- Cu4GeNi in P21/m, (010) surface plane, without spin polarization: r²SCAN work function 4.87 eV